DFT results

Task: estimate the r²SCAN on HSE06 geometries result for the vacancy-F pair (V_O–F_O) in α-Al2O3 in R-3c (defect charge 0, electron spin 1/2, point symmetry ~C1).
Answer: total spin-up minus spin-down population of the Al atoms 0.69 electrons, total spin-up minus spin-down population of the F atoms 0.09 electrons and total spin-up minus spin-down population of the O atoms 0.22 electrons

Task: estimate the PBEsol on HSE06 geometries result for the N-Al pair (N_i–Al_Ga) in GaN (gallium nitride) (defect charge 0, electron spin 1/2, point symmetry ~C1).
Answer: total spin-up minus spin-down population of the Al atoms 0.01 electrons, total spin-up minus spin-down population of the Ga atoms 0.08 electrons and total spin-up minus spin-down population of the N atoms 0.91 electrons

Q: What does r²SCAN on HSE06 geometries give for the vacancy-Al pair (V_O–Al_Si) in sinoite (Si2N2O) (defect charge 0, electron spin 1/2, point symmetry ~C1) (remark: this charge is never the stable one)?
A: The total spin-up minus spin-down population of the Al atoms is 0.20 electrons, the total spin-up minus spin-down population of the N atoms is 0.32 electrons, the total spin-up minus spin-down population of the O atoms is 0.03 electrons and the total spin-up minus spin-down population of the Si atoms is 0.46 electrons.

Task: estimate the DD-PBE0 on HSE06 geometries result for C on N's site next to interstitial H in wurtzite AlN in P63mc (charge +1, spin 1/2, about Cs symmetry).
Answer: total spin-up minus spin-down population of the Al atoms 0.09 electrons, total spin-up minus spin-down population of the C atoms 0.56 electrons, total spin-up minus spin-down population of the H atoms 0.06 electrons and total spin-up minus spin-down population of the N atoms 0.30 electrons

Task: estimate the HSE result for Al on Zr's site next to a vacancy of O in HfZrO4 in Pc (polar orthorhombic phase, Hf and Zr in alternate (001) planes, charge +2, spin 1/2, on the O site with 2 Hf and 2 Zr at a mean 2.19 Å, about C1 symmetry).
Answer: total spin-up minus spin-down population of the Al atoms -0.01 electrons, total spin-up minus spin-down population of the Hf atoms -0.01 electrons, total spin-up minus spin-down population of the O atoms 1.03 electrons and total spin-up minus spin-down population of the Zr atoms -0.01 electrons

Q: What does r²SCAN on HSE06 geometries give for the Pt-Al pair (Pt_Si–Al_Si) in Si (defect charge 0, electron spin 1/2, point symmetry ~C1)?
A: The total spin-up minus spin-down population of the Al atoms is 0.02 electrons, the total spin-up minus spin-down population of the Pt atoms is 0.18 electrons and the total spin-up minus spin-down population of the Si atoms is 0.80 electrons.

Task: estimate the HSE result for the H-Al pair (H_i–Al_Si) in low quartz (SiO2) (defect charge +1, electron spin 1/2, point symmetry ~C1) (remark: HSE06, which gave the structure, may spread the hole too far).
Answer: total spin-up minus spin-down population of the Al atoms -0.01 electrons, total spin-up minus spin-down population of the H atoms 0.00 electrons, total spin-up minus spin-down population of the O atoms 1.03 electrons and total spin-up minus spin-down population of the Si atoms -0.02 electrons